First-principles data

According to PBE, Ga5AlAs5P (space group P3m1) has an atomic volume of 23 A^3/atom.
At the PBE level, WNb2VO8 (space group Pm) shows a magnetization M of 0.0 μB/atom.
According to MACE-MPA-0 (machine-learned potential), Ge15Si (space group Pm) (-3% uniaxial strain along [010]) has an atomic volume of 23 A^3/atom.
At the PBEsol level, CdZnGa₄O₈ (space group F-43m) (under 5 GPa) shows an atomic volume of 11 A^3/atom.
At the revPBE+U level, ordered HgS₀.₅Te₀.₅ (space group P3m1) shows an atomic volume of 33 A^3/atom.
According to PBEsol, a sheet of AlB₃N₂P₂ (under an in-plane biaxial strain of -3%) (remark: doubtful) has an electron affinity (EA) of 3.8 eV.
According to PET-OMAD-S (machine-learned potential), Rb₂AuInBr₆ (space group Fm-3m) has an atomic volume of 32 A^3/atom.
According to PBEsol, ordered Sn₀.₅Si₀.₅C (space group P-4m2) (remark: without LO-TO splitting) has a maximum zone-center phonon frequency (no LO-TO splitting) of 706 cm^-1.